Computed values

According to DFT-PBEsol, IrFe2 (No. 63) (remark: not the ground state; doubtful) has a lattice constant a of 2.588 Å, a lattice constant b of 13.22 Å, a lattice constant c of 4.024 Å, a density of 14.66 g/cm³, a mean distance to the nearest neighbour of 2.486 Å and a shortest distance between two atoms of 2.479 Å.
At the r2SCAN+D4 level, the (101) surface of Al2Sr3O6 (No. 139) (film 11.0 angstroms in thickness) shows an ionization potential of 4.60 eV.
According to PET-OMAD-S (machine-learned potential), half-Heusler BiMgLi has a bulk modulus of 31 GPa.
At the DFT (LDA) level, neutral Vac(Ge) (site 2 of 4) in Sn5Ge7 (No. 3) (24-atom supercell) shows a density of states within about 0.4 eV of the Fermi level of 0.246 states/eV per atom.
According to DFT-r2SCAN, neutral Vac(Te) (5-fold site) in HfSr2Te4 (No. 55) (28-atom supercell) has a largest shift of a host atom of 0.142 Å.
According to PET-OMAD-S (machine-learned potential), AlAu2Ag6 (No. 71) has a bulk modulus of 122 GPa.
According to DFT-HSE06, a slab model of the (001) surface of Rh2B (roughly 8 Å in thickness, outermost Rh sites occupied by Au) has a work function of 5.08 eV.
At the DFT (LDA) level, the (11-20) surface of TaCoNiSi3 (R3m) (5.8 Å film) shows a computed band gap of 0.00 eV.
According to DFT-PBEsol, Y(La) in Al3LaO6 (No. 15) (site fraction 1/4) has a substitution energy of 0.02 eV.
According to DFT-HSE06, the (001) surface of Bi2RuNaO6 (No. 14) (film 8.0 angstroms in thickness) (remark: not the ground state) has a net moment of 0.30 μB per atom.
According to MS-PBEl, a sheet of Ta3WSe8 has a work function of 5.32 eV.
According to DFT-HSE06, the (010) surface of Mn2PAs (No. 31) (film 10.6 angstroms in thickness) has a computed band gap of 0.00 eV.
According to r2SCAN-L, Y2CaSe4 (No. 10) has a computed widest gap near the Fermi level of 1.435 eV and a computed gap between filled and empty levels of 1.435 eV.
According to DFT-r2SCAN, Pt2MgSrSi2 (No. 164) has an energy of formation of -0.90 eV per atom.
According to MACE-MPA-0 (machine-learned potential), Al substituting for Ge (site 2 of 7) in Sn3Ge7Si6 (Cm) (1 in 14) has a substitution energy of 0.39 eV.
According to HSE12s, In4Se3S (No. 10) has a mean electron mass of 0.15 electron masses.